Calculated properties

Na2CdBr2Cl2 (space group Cmmm)
functional: r2SCAN + SOC
energy separation of the spin-split valence bands: 0.00 meV
k-linear spin-splitting coefficient of the valence band: 0.00 eV Å
conduction-band spin splitting Δ_c: 0.00 meV
spin-splitting parameter α of the conduction band: 0.00 eV Å

KCd4AsP2 (space group R-3m)
functional: r2SCAN + SOC
energy separation of the spin-split valence bands: 0.00 meV
k-linear spin-splitting coefficient of the valence band: 0.00 eV Å
conduction-band spin splitting Δ_c: 0.00 meV
spin-splitting parameter α of the conduction band: 0.00 eV Å

CaSF (space group I4/mmm)
functional: r2SCAN + SOC
energy separation of the spin-split valence bands: 0.00 meV
k-linear spin-splitting coefficient of the valence band: 0.00 eV Å
conduction-band spin splitting Δ_c: 0.00 meV
spin-splitting parameter α of the conduction band: 0.00 eV Å

Ba3PdBi2 (space group Pnma)
functional: r2SCAN + SOC
energy separation of the spin-split valence bands: 0.00 meV
k-linear spin-splitting coefficient of the valence band: 0.00 eV Å
conduction-band spin splitting Δ_c: 0.00 meV
spin-splitting parameter α of the conduction band: 0.00 eV Å

CsTl2GaF6 (cesium thallium gallium fluoride) (space group R-3m)
functional: r2SCAN + SOC
energy separation of the spin-split valence bands: 0.00 meV
k-linear spin-splitting coefficient of the valence band: 0.00 eV Å
conduction-band spin splitting Δ_c: 0.00 meV
spin-splitting parameter α of the conduction band: 0.00 eV Å

Li2SrCaCl6 (space group R3)
functional: r2SCAN + SOC
energy separation of the spin-split valence bands: 0.00 meV
conduction-band spin splitting Δ_c: 0.00 meV

CsAg2NbBr8 (cesium silver niobium bromide) (space group P-1)
functional: r2SCAN + SOC
energy separation of the spin-split valence bands: 0.00 meV
k-linear spin-splitting coefficient of the valence band: 0.00 eV Å
conduction-band spin splitting Δ_c: 0.00 meV
spin-splitting parameter α of the conduction band: 0.00 eV Å

Ta6O13(TeO3)2 (space group P63/m)
functional: r2SCAN + SOC
energy separation of the spin-split valence bands: 0.00 meV
k-linear spin-splitting coefficient of the valence band: 0.00 eV Å
conduction-band spin splitting Δ_c: 0.00 meV
spin-splitting parameter α of the conduction band: 0.00 eV Å